DFT results

According to r²SCAN, NiRu$_{2}$ (P$\bar{3}$m1, trigonal) has a resistivity times mean free path, ρλ (in the basal plane) of 3.922 10⁻¹⁶ Ω m² and a resistivity times mean free path, ρλ (along c) of 5.664 10⁻¹⁶ Ω m².

According to PET-OMat-S+D3(BJ) (machine-learned potential), S$_{2}$Sc$_{2}$Se (R$\bar{3}$m, rhombohedral) has an elastic constant C44 of 13.02 GPa and a Poisson's ratio (Hill average) of 0.259.